{"formula": "orthorhombic WCrB2", "sg": "Amm2", "xc": "DFT-HSE06", "density of states N(E) averaged over approximately EF ± 0.2 eV [states/eV per atom]": 0.354, "Fermi-surface average of vF [10⁵ m/s]": 5.920}
{"formula": "rhombohedral Ba2NiCu", "sg": "R3m", "xc": "DFT-r2SCAN", "density of states N(E) averaged over approximately EF ± 0.2 eV [states/eV per atom]": 0.976, "Fermi-surface average of vF [10⁵ m/s]": 2.858, "directionally averaged bare plasma frequency [eV]": 3.220, "in-plane Drude plasma frequency [eV]": 3.274, "intraband plasma frequency ωp (E ∥ c) [eV]": 3.109, "⟨ρλ⟩ (orientational average) [10⁻¹⁶ Ω m²]": 16.99}
{"formula": "cubic HfNbCr4", "sg": "F-43m", "case": "biaxially strained by +3% in the (110) plane, cell otherwise fixed", "xc": "DFT-PBEsol", "density of states N(E) averaged over approximately EF ± 0.2 eV [states/eV per atom]": 0.670, "energy relative to the unstrained structure [meV/atom]": 37.11, "⟨σ∥⟩ (tension positive) [GPa]": 13.26}
{"formula": "hexagonal W2AlC", "sg": "P6_3/mmc", "case": "biaxial ε∥ = -2.25%, (10-10) plane", "xc": "HSE12s", "density of states N(E) averaged over approximately EF ± 0.2 eV [states/eV per atom]": 0.427, "energy relative to the unstrained structure [meV/atom]": 19.24, "⟨σ∥⟩ (tension positive) [GPa]": -11.07}
{"formula": "tetragonal ZrTaW2Ge2", "sg": "P4mm", "case": "at the lattice parameters of ZrTaV2Ge2", "xc": "DFT-PBEsol", "density of states N(E) averaged over approximately EF ± 0.2 eV [states/eV per atom]": 0.499}
{"formula": "tetragonal ordered TiIn0.5Ga0.5", "sg": "P4/mmm", "xc": "r2SCAN+SOC", "density of states N(E) averaged over approximately EF ± 0.2 eV [states/eV per atom]": 0.677}
{"formula": "orthorhombic CrAg5", "sg": "Cmmm", "xc": "DFT-PBEsol", "density of states N(E) averaged over approximately EF ± 0.2 eV [states/eV per atom]": 0.358, "spin polarization near EF [%]": -9.99, "VRH shear modulus G [GPa]": 37.82, "VRH Young's modulus [GPa]": 102.2, "polycrystalline Poisson's ratio ν (Hill average)": 0.352, "longitudinal wave speed cL in a polycrystal [km s⁻¹]": 4.081}
{"formula": "cubic CrRu2Ga", "sg": "Fm-3m", "case": "at the lattice parameters of CrMn2Ga", "xc": "AM05", "density of states N(E) averaged over approximately EF ± 0.2 eV [states/eV per atom]": 0.726, "Fermi-surface average of vF [10⁵ m/s]": 2.409, "spin polarization near EF [%]": 73.43, "maximum local spin moment [μ_B]": 1.037}